Computed values

At the PBEsol level, tetragonal Al5PdTb (space group P4/mmm, tetragonal) (remark: without LO-TO splitting) shows a highest Γ-point phonon frequency of 329 cm-1. At the SevenNet-0 (machine-learned potential) level, Y2W (space group I4/mmm) (at 2 GPa) (remark: without LO-TO splitting) shows a highest Γ-point phonon frequency of 174 cm-1. According to PBEsol, AlFe$_2$Sc$_2$ (space group Immm, no. 71) (remark: without LO-TO splitting) has a highest Γ-point phonon frequency of 362 cm-1. At the PBEsol level, europium disilicide (EuSi$_2$) (space group I4$_1$/amd, no. 141) (remark: without LO-TO splitting) shows a highest Γ-point phonon frequency of 474 cm-1. At the PET-OMat-S (machine-learned potential) level, IrTa$_9$ (space group C2/m, no. 12) (remark: without LO-TO splitting) shows a highest Γ-point phonon frequency of 174 cm-1. At the PET-OMat-S (machine-learned potential) level, CdRh$_7$ (space group Fm$\bar{3}$m, no. 225) (remark: without LO-TO splitting) shows a highest Γ-point phonon frequency of 246 cm-1. At the SevenNet-l3i5 (machine-learned potential) level, PtNi2Sn4 (space group R-3m) (remark: without LO-TO splitting) shows a highest Γ-point phonon frequency of 189 cm-1. At the PET-OMat-S+D3(BJ) (machine-learned potential) level, C$_{12}$H$_4$F$_4$Cl$_2$O$_2$ (space group P$\bar{1}$, no. 2) (at 4 GPa) (remark: without LO-TO splitting) shows a highest Γ-point phonon frequency of 3193 cm-1. At the PBEsol level, MgRhSc$_2$ (space group P4/mmm, no. 123) (remark: without LO-TO splitting) shows a highest Γ-point phonon frequency of 242 cm-1. At the PET-OMat-S (machine-learned potential) level, Au$_5$CoFePt (space group Pmm2, no. 25) (remark: without LO-TO splitting) shows a highest Γ-point phonon frequency of 179 cm-1. At the MACE-MPA-0 (machine-learned potential) level, Co$_4$CuPd$_3$ (space group Immm, no. 71) (remark: without LO-TO splitting) shows a highest Γ-point phonon frequency of 223 cm-1. According to rev-vdW-DF2, AsSeBr (space group P63mc) (remark: without LO-TO splitting) has a highest Γ-point phonon frequency of 261 cm-1. According to HSE06, KIrS2 (space group P63/mmc) (remark: without LO-TO splitting) has a highest Γ-point phonon frequency of 356 cm-1. According to EAM (force field), Fe4Pd4Ni (space group I4/mmm) (remark: without LO-TO splitting) has a highest Γ-point phonon frequency of 237 cm-1. At the PBEsol level, Ag$_6$CdGa (space group P4/mmm, no. 123) (remark: without LO-TO splitting) shows a highest Γ-point phonon frequency of 170 cm-1. According to r2SCAN+D3(BJ), C$_{20}$H$_{20}$S$_2$ (space group P$\bar{1}$, no. 2) (remark: without LO-TO splitting) has a highest Γ-point phonon frequency of 3178 cm-1. According to PET-OMat-S (machine-learned potential), MoTa2Se4 (space group C2/m) (remark: without LO-TO splitting) has a highest Γ-point phonon frequency of 251 cm-1. At the PBEsol level, anhydrous phase B (Mg$_{14}$O$_{24}$Si$_5$) (+2% biaxial strain in the (001) plane, other dimensions held) (remark: without LO-TO splitting) shows a highest Γ-point phonon frequency of 982 cm-1. At the SevenNet-0 (machine-learned potential) level, Al$_2$LaLuO$_6$ (space group P4/mmm, no. 123) (remark: without LO-TO splitting) shows a highest Γ-point phonon frequency of 853 cm-1. According to MACE-MPA-0 (machine-learned potential), LiPd$_8$ (space group I4/mmm, no. 139) (remark: without LO-TO splitting) has a highest Γ-point phonon frequency of 315 cm-1. According to PBEsol, CaH$_6$LuNa (space group P$\bar{6}$, no. 174) (remark: without LO-TO splitting) has a highest Γ-point phonon frequency of 1218 cm-1. At the r2SCAN level, Cd$_2$LiScTe$_4$ (space group I$\bar{4}$2m, no. 121) (remark: without LO-TO splitting) shows a highest Γ-point phonon frequency of 295 cm-1. At the PBEsol level, rocksalt yttrium arsenide (remark: without LO-TO splitting) shows a highest Γ-point phonon frequency of 190 cm-1. According to MACE-MPA-0+D3(BJ) (machine-learned potential), Cs2BaSn2Te4 (space group C2/m) (remark: without LO-TO splitting) has a highest Γ-point phonon frequency of 158 cm-1. At the PBEsol level, Ag$_6$Sn$_2$Sr (space group P4/mmm, no. 123) (remark: without LO-TO splitting) shows a highest Γ-point phonon frequency of 178 cm-1. According to PBEsol, ordered In$_{0.8}$Al$_{0.2}$P$_{0.6}$As$_{0.4}$ (space group I$\bar{4}$m2, no. 119) (remark: without LO-TO splitting) has a highest Γ-point phonon frequency of 356 cm-1. At the PBEsol level, Sb$_2$Ta$_3$ (space group R$\bar{3}$m, no. 166) (remark: without LO-TO splitting) shows a highest Γ-point phonon frequency of 212 cm-1. According to LDA+U, ScCr2AlO6 (space group R3) (remark: without LO-TO splitting) has a highest Γ-point phonon frequency of 683 cm-1. At the PBEsol level, ordered Cd$_{0.25}$Hg$_{0.75}$Se$_{0.5}$Te$_{0.5}$ (space group Cmm2, no. 35) (remark: without LO-TO splitting) shows a highest Γ-point phonon frequency of 172 cm-1. At the r2SCAN level, CdHg$_3$Mg$_2$O$_6$ (space group C2/m, no. 12) (remark: without LO-TO splitting) shows a highest Γ-point phonon frequency of 670 cm-1. At the MACE-MPA-0 (machine-learned potential) level, BaCaSn2O6 (space group P4/mmm) (remark: without LO-TO splitting) shows a highest Γ-point phonon frequency of 746 cm-1. At the PBEsol level, Au$_6$GeIn$_2$ (space group C2/m, no. 12) (remark: without LO-TO splitting) shows a highest Γ-point phonon frequency of 148 cm-1.